{"formula": "CrFe2P3", "sg": "Pnma", "case": "double counting: fixed, bands: pbesol, kelvin: 300", "xc": "PBEsol+DMFT at 300 K with a fixed double counting", "magnetic-ion character at the poorer band edge in DMFT, set to 0 if gapless or if a wide band determines the gap [%]": 0.00}